Computed values

At the r²SCAN+rVV10 level, Rb2AgRhCl6 (space group Fm-3m) shows a single-crystal elastic constant C11 of 71.4 GPa, a single-crystal elastic constant C12 of 25.5 GPa and a single-crystal elastic constant C44 of 14.0 GPa.